First-principles data

## Ca3AsCl3 (space group Pm-3m), on the lattice of Ca3PCl3
DFT (PBEsol) results
Poisson's ratio (Hill average): 0.245
longitudinal speed of sound in a polycrystal: 5.534 km/s
transverse speed of sound in a polycrystal: 3.215 km/s
elastic Debye temperature: 361.2 K